Computed values

Crystal	Method	Remark	log10 k_b (s⁻¹ per site, unit coverages) at 300 °C
surface reaction Al(CH3CH(CH2)CH3)2(ads) + RuF5(ads) → Al(CH3CH(CH2)CH3)2F(ads) + RuF4(ads) on Al-terminated RuAl(100)	harmonic transition-state theory on r2SCAN+rVV10//rev-vdW-DF2	the same calculation in rev-vdW-DF2 missed its lab check on barriers; only an estimate, as no saddle converged	-13.0